Q: What does AMSET without the carriers' screening of phonons (r2SCAN's bands fitted to HSE06's, with spin-orbit coupling) give for Ba3CeTe7 (Imm2)?
A: The fraction of electron scattering due to polar phonons in the pure crystal at 300 K is 78 %, the n-type power factor anisotropy at 300 K (AMSET, best-axis peak over worst-axis value at the same doping) is 338.4, the maximum n-type power factor along the best axis at 300 K (AMSET) is 29.7 μW/(cm K²), the electrical conductivity at an electron concentration of 10¹⁹ cm⁻³ and 300 K (AMSET) is 119 S/cm and the AMSET carrier mobility at an n-type doping level of 10¹⁹ cm⁻³ and T = 300 K is 74 cm²/(V s).

Task: estimate the r2SCAN+rVV10 result for the (101) surface of BiInO2 (P21/m) (remark: perhaps lowered by a distortion).
Answer: E_surf 0.76 J/m²